DFT results

Q: What does HSE06 give for neutral Co_Hf in cubic Co4 Fe1 Hf1 (space group F-43m) (24-atom supercell, referenced to the pure elements) (remark: doubtful: it includes the strain energy of another functional's geometry)?
A: The defect formation enthalpy ΔHf is 0.11 eV.

Task: estimate the HSE06 result for a neutral In-on-Ca antisite in Ca6InO8 (space group Fm-3m) (30-atom cell, from the pure elements) (remark: doubtful: it includes the strain energy of another functional's geometry).
Answer: defect formation enthalpy ΔHf 0.66 eV